According to r2SCAN+U, quadruple perovskite BiCu$_{3}$Cr$_{4}$O$_{12}$ (space group Im$\bar{3}$, #204) has a VB1–VB2 splitting in the spin channel of the VBM of 0.00 eV. At the r2SCAN+U level, MgW$_{2}$O$_{6}$ (space group Pmn2$_{1}$, #31) shows a VB1–VB2 splitting in the spin channel of the VBM of 0.25 eV. According to r²SCAN, KAg2F4 (space group C2/c) has a VB1–VB2 splitting in the spin channel of the VBM of 0.00 eV. At the r2SCAN+U level, La$_{2}$MnCrO$_{6}$ (space group P2$_{1}$/c, #14) shows a VB1–VB2 splitting in the spin channel of the VBM of 0.64 eV. At the r2SCAN+rVV10 level, Rb$_{2}$Li$_{2}$PuTe$_{4}$ (space group C2/m, #12) shows a VB1–VB2 splitting in the spin channel of the VBM of 0.02 eV. According to r2SCAN+U, Ba3NiGe2O8 (space group P-3m1) has a VB1–VB2 splitting in the spin channel of the VBM of 0.00 eV. At the r²SCAN level, barium palladium rhodium oxide (BaPdRhO6) (space group P312, No. 149) shows a VB1–VB2 splitting in the spin channel of the VBM of 0.09 eV. According to r2SCAN+rVV10, K2MnS2 (space group Ibam) has a VB1–VB2 splitting in the spin channel of the VBM of 0.00 eV. At the r²SCAN level, Tl$_{2}$NpO$_{4}$ (space group I4/mmm, #139) shows a VB1–VB2 splitting in the spin channel of the VBM of 0.08 eV. According to r2SCAN+rVV10, Cs$_{3}$ScNp$_{2}$S$_{6}$ (space group C2/m, #12) has a VB1–VB2 splitting in the spin channel of the VBM of 0.00 eV. At the r2SCAN+U level, Na$_{2}$Ni$_{2}$CoO$_{6}$ (space group C2/m, #12) shows a VB1–VB2 splitting in the spin channel of the VBM of 0.34 eV. At the r²SCAN level, AlCmO$_{3}$ (space group R$\bar{3}$c, #167) shows a VB1–VB2 splitting in the spin channel of the VBM of 0.01 eV.